First-principles data

crystal	symmetry	case	theory	remark	result
Ge3Si5	#38	under biaxial strain of -2% in the (100) plane	r2SCAN	-	harmonic average of the effective mass of holes over crystal directions 0.189 m₀
Ba2CsPI2	#187	-	LAK	doubtful	harmonic average of the effective mass of holes over crystal directions 3.350 m₀
TiSiO4	F-43m	-	r2SCAN	doubtful	harmonic average of the effective mass of holes over crystal directions 1.666 m₀
AlInO3	#161	(10-10) plane strained biaxially by +1%, remaining dimensions unchanged	LDA	doubtful	harmonic average of the effective mass of holes over crystal directions 2.481 m₀
LiNbO3 (lithium metaniobate)	#12	+1.6% strain applied along the [010] axis	PBEsol	-	harmonic average of the effective mass of holes over crystal directions 1.433 m₀; energy relative to the unstrained structure 1.386 meV atom⁻¹; σ (uniaxial, tension positive) 2.488 GPa
In2GaAl2P5	Cm	-2% biaxial strain in the (001) plane	AM05	-	harmonic average of the effective mass of holes over crystal directions 0.253 m₀
HfZrPb2O6	#99	(001) plane strained biaxially by +1%, remaining dimensions unchanged	PBE	-	harmonic average of the effective mass of holes over crystal directions 0.678 m₀; energy relative to the unstrained structure 2.501 meV atom⁻¹; avg. in-plane stress (+ = tension) 3.034 GPa
GeSi9	#8	-1% strain applied along the [010] axis	LAK	-	harmonic average of the effective mass of holes over crystal directions 0.227 m₀
KZn4As3	P4/mmm	-	r2SCAN	-	harmonic average of the effective mass of holes over crystal directions 0.541 m₀
K2TaNbO6	R3m	-1.5% biaxial strain in the (0001) plane	PBE	doubtful	harmonic average of the effective mass of holes over crystal directions 1.468 m₀
Nb2KRbO6	#123	-	PBE	doubtful	harmonic average of the effective mass of holes over crystal directions 1.518 m₀
CsGeI2Br	#69	-	LDA	-	harmonic average of the effective mass of holes over crystal directions 0.367 m₀
YScLi2S4	#12	-	LDA	-	harmonic average of the effective mass of holes over crystal directions 0.770 m₀
Al4Ga3InN8	#8	+1% strain applied along the [001] axis	r2SCAN	-	harmonic average of the effective mass of holes over crystal directions 0.828 m₀; energy relative to the unstrained structure 0.997 meV atom⁻¹; σ (uniaxial, tension positive) 2.948 GPa
AlGa3In2N6	#8	under biaxial strain of +1.2% in the (100) plane	PBE	-	harmonic average of the effective mass of holes over crystal directions 0.342 m₀; energy relative to the unstrained structure 3.189 meV atom⁻¹; avg. in-plane stress (+ = tension) 3.275 GPa
AlGa3Zn2O8	#166	under biaxial strain of +1.5% in the (0001) plane	PBEsol	doubtful	harmonic average of the effective mass of holes over crystal directions 1.415 m₀
Sc4InN5	R-3m	-	LAK	-	harmonic average of the effective mass of holes over crystal directions 0.417 m₀
SiO2 (silicon(IV) oxide)	#46	under biaxial strain of -0.8% in the (001) plane	WC	doubtful	harmonic average of the effective mass of holes over crystal directions 3.626 m₀
PbAu2S3	#9	uniaxially strained by +1% along [010], zero transverse strain	PBE+D3	-	harmonic average of the effective mass of holes over crystal directions 0.376 m₀
SnCdCe2O6	#146	-	PBEsol	doubtful	harmonic average of the effective mass of holes over crystal directions 2.025 m₀
Mo2STe3	#44	under biaxial strain of -1% in the (010) plane	optB88-vdW	-	harmonic average of the effective mass of holes over crystal directions 1.033 m₀; energy relative to the unstrained structure 2.639 meV atom⁻¹; avg. in-plane stress (+ = tension) -1.682 GPa
AlInN2	#8	+1.5% strain applied along the [100] axis	LDA	doubtful	harmonic average of the effective mass of holes over crystal directions 0.504 m₀
Al2Sc3Y2N7	#44	-	PBE	-	harmonic average of the effective mass of holes over crystal directions 0.387 m₀
AlBAs2	#160	-	PBE	-	harmonic average of the effective mass of holes over crystal directions 0.199 m₀
Al6MoO12	R-3	-	PBEsol	doubtful	harmonic average of the effective mass of holes over crystal directions 0.989 m₀
Nb2BiTaLi4O12	#146	-3% strain applied along the [0001] axis	optB88-vdW	doubtful	harmonic average of the effective mass of holes over crystal directions 6.055 m₀
Mo4Se4TeS3	#8	+3% strain applied along the [100] axis	PBE+D3(BJ)	-	harmonic average of the effective mass of holes over crystal directions 1.147 m₀; energy relative to the unstrained structure 2.695 meV atom⁻¹; σ (uniaxial, tension positive) 1.323 GPa
Zn4TeSSe2	P3m1	+2% biaxial strain in the (0001) plane, other dimensions held	LDA	-	harmonic average of the effective mass of holes over crystal directions 0.246 m₀; energy relative to the unstrained structure 7.532 meV atom⁻¹; avg. in-plane stress (+ = tension) 2.982 GPa
Pt3CdO6	Cmmm	-	rSCAN	doubtful	harmonic average of the effective mass of holes over crystal directions 0.997 m₀
SnSi7C8	Pm	+1.5% biaxial strain in the (001) plane	SCAN	-	harmonic average of the effective mass of holes over crystal directions 0.653 m₀
zircon lutetium vanadate	-	+4.5% strain applied along the [001] axis	PBEsol	-	harmonic average of the effective mass of holes over crystal directions 4.086 m₀
Cd3SeTe2	Imm2	+0.75% biaxial strain in the (001) plane	PBEsol	-	harmonic average of the effective mass of holes over crystal directions 0.127 m₀; energy relative to the unstrained structure 0.377 meV atom⁻¹; avg. in-plane stress (+ = tension) 0.299 GPa